Computed values

DFT-PBEsol run on SrCuSb (P6₃/mmc, No. 194) finished: electronic density of states near the Fermi level (within about 0.2 eV) = 0.191 states/eV per atom
DFT-PBEsol run on ErB₂C (Pmma, No. 51) (remark: doubtful) finished: electronic density of states near the Fermi level (within about 0.2 eV) = 1.200 states/eV per atom
vdW-DF-cx run on Au₃Ag₄Si (P4/mmm, No. 123), at 9 gigapascals finished: electronic density of states near the Fermi level (within about 0.2 eV) = 0.275 states/eV per atom
r2SCAN-L run on Ca4AgSnN2 (Amm2), +1.2% uniaxial strain along [001] finished: electronic density of states near the Fermi level (within about 0.2 eV) = 0.276 states/eV per atom
r2SCAN+D3(BJ) run on ZrVS₂Se₂ (P-6m2, No. 187), in the MoVS₂Se₂ lattice finished: electronic density of states near the Fermi level (within about 0.2 eV) = 0.404 states/eV per atom, spin polarisation near the Fermi level = -25.82 %, highest spin moment of any atom = 0.969 μ_B
mBEEF run on HfPd2Cu (P4/mmm) finished: electronic density of states near the Fermi level (within about 0.2 eV) = 0.808 states/eV per atom, avg. Fermi velocity v_F = 2.825 10⁵ m/s
DFT-PBEsol run on Sr₂FeIr₄Ge₃ (P-4m2, No. 115) finished: electronic density of states near the Fermi level (within about 0.2 eV) = 0.590 states/eV per atom, spin polarisation near the Fermi level = -32.16 %, highest spin moment of any atom = 2.751 μ_B
DFT (r2SCAN) run on V5MnSi2 (P-4m2), -0.75% uniaxial strain along [001] finished: electronic density of states near the Fermi level (within about 0.2 eV) = 0.605 states/eV per atom, E_strain = 0.990 meV/atom, σ (uniaxial, tension positive) = -3.269 GPa
DFT-PBEsol run on YNi (P63/mmc) finished: electronic density of states near the Fermi level (within about 0.2 eV) = 0.586 states/eV per atom
DFT (r2SCAN) run on MoCu₂ (I4/mmm, No. 139) finished: electronic density of states near the Fermi level (within about 0.2 eV) = 0.619 states/eV per atom, avg. Fermi velocity v_F = 5.414 10⁵ m/s
r2SCAN+rVV10 run on GeOTe (P2₁/m, No. 11) finished: electronic density of states near the Fermi level (within about 0.2 eV) = 0.299 states/eV per atom
hybrid DFT (HSE06) run on Nb (Cccm, No. 66) finished: electronic density of states near the Fermi level (within about 0.2 eV) = 0.718 states/eV per atom